At the r2SCAN meta-GGA level, Mo diffusion along the (11-23)[1-100] symmetric tilt grain boundary in hcp Ru (remark: this method missed its lab check) shows an energy of the substitutional Mo above the most stable state of Mo there of 0.00 eV, an energy of the pair of substitutional Mo and a vacancy on Ru sites above the most stable state of Mo there of 1.64 eV and an energy of the Mo interstitial or interstitialcy above the most stable state of Mo there of 1.67 eV.